DFT results

DFT (r2SCAN) gives FePd6Cu (space group P4/mmm) a mean atomic volume of 14.3 Å3/atom.
DFT (r2SCAN) predicts that CuNiRhS4 (space group Imma) has a perceptual lightness L* of 70, a CIE a* of 1, a CIELAB b* of -7 and a metric chroma C*ab of 7.